Calculated properties

With r²SCAN, we obtain for HgZn<sub>4</sub>S<sub>4</sub>Se(010) surface (Imm2, No. 44) (7.8 Å film) a surface formation energy of 0.43 J m⁻².
Calculations on the (11-20) surface plane of cadmium zinc telluride (CdZn<sub>3</sub>Te<sub>4</sub>) (R3m, No. 160) (8.7 Å film) with r²SCAN yield a surface formation energy of 0.27 J m⁻².
With SevenNet-l3i5 (machine-learned potential), we obtain for the (10-10) surface plane of SrPd<sub>2</sub>Ga intermetallic (P6<sub>3</sub>/mmc, No. 194) (3.8 Å film) a surface formation energy of 1.00 J m⁻².
Calculations on the (110) surface plane of rubidium aluminum sulfide (RbAlS<sub>2</sub>) (Ama2, No. 40) (13.1 Å film) with r²SCAN yield a surface formation energy of 0.58 J m⁻².
Calculations on the (110) surface plane of YScCu intermetallic (I4mm, No. 107) (14.1 Å film) with GGA-PBEsol yield a surface formation energy of 1.14 J m⁻².
Calculations on the (100) surface plane of CrFe<sub>5</sub>Ni<sub>6</sub> intermetallic (C2/m, No. 12) (12.1 Å film) with MEAM (force field) yield a surface formation energy of 1.93 J m⁻².
With r2SCAN+rVV10, we obtain for the (101) surface plane of Y<sub>5</sub>NiAu<sub>4</sub> intermetallic (P4/mmm, No. 123) (13.8 Å film) a surface formation energy of 1.42 J m⁻².
With r2SCAN+rVV10, we obtain for the (10-10) surface plane of LaRu<sub>2</sub>NiGa<sub>4</sub> intermetallic (R-3m, No. 166) (3.6 Å film) (remark: doubtful: it includes the strain energy of another functional's geometry) a surface formation energy of 1.67 J m⁻².